{"compound": "Al2VO4(PO4)", "space_group": "#1", "method": "PBEsol, of the electrons alone, at long wavelengths", "real part of the refractive index": 1.629, "birefringence": 0.060}